Calculated properties

gaseous V(vinyl)Cl3 (name: trichloro(vinyl)vanadium) was studied in ωB97M-V//ωB97X-D3(BJ), where its change in the cation's energy on relaxing from the neutral's geometry (the cation is rearranged) equals -0.79 eV and its change in the anion's energy on relaxing from the neutral's geometry equals -0.49 eV.

gaseous TiF4(OH2) (name: aquatetrafluorotitanium) was studied in ωB97M-V//ωB97X-D3(BJ) (remark: DFT may falsely share the charge between the ion's pieces), where its change in the cation's energy on relaxing from the neutral's geometry (the cation is in loosely held pieces) equals -1.74 eV.